When Mo(321) with adsorbed C2H5 is calculated with r2SCAN+rVV10//rev-vdW-DF2 (remark: the same calculation in rev-vdW-DF2 missed its lab check), the formation energy (reference species: CH4(g), H2(g)) is 0.13 eV.

We ran RPBE//rev-vdW-DF2 on Rh(111) with adsorbed HCOO (remark: the same calculation in rev-vdW-DF2 missed its lab check) and found that its formation energy referenced to gas-phase H2O, CH4 and H2 is 2.00 eV.

We ran HISS on V_O filled by two H in low-density amorphous InGaZnO4 (mass density 4.75 g/cm³) (mean over sites, Fermi level at the conduction band minimum, against ½O2 and ½H2) (remark: a learned potential made the glass; not checked against measurements) and found that its E_form, charge state +2 is 4.07 eV and its E_form, charge state 0 is 3.78 eV.

When Ir(111) with adsorbed BNB is calculated with r2SCAN+rVV10//rev-vdW-DF2 (remark: the same calculation in rev-vdW-DF2 missed its lab check), the formation energy referenced to gas-phase BH3, NH3 and H2 is -3.09 eV.

When SiH on the silicon-terminated (021) surface of C49-phase TiSi2 (lattice parameters a < c < b) is calculated with r2SCAN+rVV10//rev-vdW-DF2 (remark: the same calculation in rev-vdW-DF2 missed its lab check), the formation energy (reference species: SiH4(g), H2(g)) is -0.69 eV.

When Ru(10-11) with adsorbed CH3C(C)CH3 is calculated with optB88-vdW//rev-vdW-DF2 (remark: the same calculation in rev-vdW-DF2 missed its lab check), the formation energy (reference species: CH4(g), H2(g)) is 2.14 eV.

We ran optB88-vdW//rev-vdW-DF2 on Co(0001) with adsorbed CH3C(N)NH2 (remark: the same calculation in rev-vdW-DF2 missed its lab check) and found that its formation energy referenced to gas-phase CH4, NH3 and H2 is 1.20 eV.

We ran rev-vdW-DF2 on Ni(iPr-dad) adsorbed on Ni/Si-terminated NiSi(111) (iPr-dad: 1,4-diisopropyl-1,4-diazabutadiene) (remark: this method missed its lab check) and found that its formation energy ΔEf with respect to solid nickel and gaseous CH4, NH3 and H2 is 4.82 eV.

When a CCHCHCHC surface species on tetragonal MoSi2(110) with Mo and Si in the outermost layer is calculated with optB88-vdW//rev-vdW-DF2 (remark: the same calculation in rev-vdW-DF2 missed its lab check), the formation energy (reference species: CH4(g), H2(g)) is 5.17 eV.